According to r²SCAN+rVV10, perovskite SrHfO3 with 1 Bi and 1 Na both substituting for Sr per 8 formula units (zero-stress geometry in P1, lowest-energy atomic arrangement found, axes chosen so that apc ≤ bpc ≤ cpc) (remark: not checked against measurements; functionals give different space groups; includes local shifts around the defects) has a mean Hf polar displacement ⟨ua⟩ of 0.020 Å, an average Hf polar off-centering along b of 0.014 Å and an average polar shift of Hf in the c direction of 0.019 Å.

At the LDA level, perovskite SrHfO3 with 1 La and 1 Li both substituting for Sr per 8 formula units (most stable configuration found, stress-free, Pm symmetry, pseudocubic setting (a ≤ b ≤ c)) (remark: not checked against measurements; includes local shifts around the defects) shows a mean Hf polar displacement ⟨ua⟩ of 0.025 Å, an average Hf polar off-centering along b of 0.000 Å, an average polar shift of Hf in the c direction of 0.045 Å and a point-charge polarization with formal ionic charges of 12.0 μC/cm2.